triclinic C₇NH₃S in #1 was studied in r2SCAN+D3(BJ), where its cell parameter along the c axis equals 12.21 Å, its average distance from each atom to its closest neighbor equals 1.248 Å and its average distance from S to its 2 nearest neighbors equals 1.742 Å.
The (110) surface of Ti5CN4 in I4/mmm (4.2 Å film) was studied in DFT-r2SCAN, where its average distance from each atom to its closest neighbor equals 2.049 Å, its slab thickness d between the centres of the outermost atoms equals 2.253 Å and its minimum interatomic distance equals 2.025 Å.
Within HISS, the monoclinic HfNb₃C₂N₂(010) surface in #8 (4.6 Å thick) is found to have a work function Φ of 3.98 eV.
Within DFT-r2SCAN, Ag_Au in tetragonal Pd₂NiAu in #123 (Ag doping level: 25%) is found to have an a-axis lattice constant of 2.824 Å, a cell parameter along the c axis of 7.309 Å, an average distance from the impurity site to the 12 nearest atoms of 2.850 Å and a ΔV_atom/V_atom of -0.114 %.
Br_B (3-fold site) in orthorhombic Ta₃B₄ in #71 (1 of 20 replaced) was studied in optPBE-vdW, where its density of electronic states g(E) within roughly 0.4 eV on either side of the Fermi level equals 0.356 states/eV per atom.
Within HSE06+D3(BJ), V substituting for Ta in TaPt2Se6 in P-3m1 (1 in 4) is found to have a highest spin magnetic moment among all atomic sites of 2.466 μ_B.
Within DFT-PBEsol, a vanadium atom occupying a manganese lattice site in tetragonal TiMnCu₄In₂ in #123 (1 of 4 replaced) is found to have an a-axis lattice constant of 4.363 Å, a cell parameter along the c axis of 6.068 Å, an average distance from the impurity site to the 8 nearest atoms of 2.658 Å and a ΔV_atom/V_atom of 0.067 %.
Neutral V_As in orthorhombic ordered In₀.₅Ga₀.₅As₀.₂₅Sb₀.₇₅ in #38 (periodic cell with 32 atoms) was studied in DFT-HSE06, where its calculated electronic gap between occupied and empty levels equals 0.000 eV.
Sc_La in rhombohedral LaZnSbS in #166 (1 of 8 replaced) was studied in LDA (VWN), where its calculated electronic gap between occupied and empty levels equals 0.000 eV.
Within DFT-PBEsol, InTe in Fm-3m (remark: doubtful: the k-mesh, or the interpolation on it, may be too coarse) is found to have a density of electronic states g(E) within roughly 0.4 eV on either side of the Fermi level of 0.455 states/eV per atom.
Within DFT-HSE06, the orthorhombic Sc₃FeC₄(010) surface in #71 (8.6 Å thick) is found to have a density of electronic states g(E) within roughly 0.2 eV on either side of the Fermi level of 0.211 states/eV per atom, a spin polarization near the Fermi level of -20.84 % and a highest spin magnetic moment among all atomic sites of 2.913 μ_B.
Within DFT-r2SCAN, neutral V_N in orthorhombic BaLaNO in #26 (periodic cell with 32 atoms) is found to have a mean outward NN displacement Δr around the defect of 0.181 Å and a largest atomic shift in the host crystal of 0.367 Å.
Mg2Y3Au3Zn in Amm2 was studied in PET-OMat-S (machine-learned potential), where its mean atomic volume equals 22.3 Å³ per atom.
Within DFT-PBEsol, triclinic K₂MnHgCl₆ in #2 (remark: not the ground state) is found to have a ΘD (elastic) of 149.3 K.
Within DFT-PBEsol, tetragonal Ti₃FeCoZn in #139 is found to have a density of electronic states g(E) within roughly 0.4 eV on either side of the Fermi level of 0.838 states/eV per atom, a spin polarization near the Fermi level of 16.53 % and a highest spin magnetic moment among all atomic sites of 0.701 μ_B.
Hf5Co2Pt in Fmmm was studied in DFT-r2SCAN, where its density of electronic states g(E) within roughly 0.4 eV on either side of the Fermi level equals 0.974 states/eV per atom.